Computed values

| compound | space group | case | method | remark | result |
|---|---|---|---|---|---|
| tetragonal InBa$_3$Se$_4$Cl | No. 140 | - | HISS | - | theoretical widest band gap in the vicinity of the Fermi level 3.668 eV; theoretical energy of the lowest unoccupied state relative to the highest occupied state 3.668 eV |
| tetragonal ordered AlAs$_{0.2}$Sb$_{0.8}$ | No. 82 | Al$_\text{Sb}^{0}$ center, 40-atom supercell, elemental reference states | DFT-HSE06 | doubtful: it includes the strain energy of another functional's geometry | E$_f$ 3.07 eV |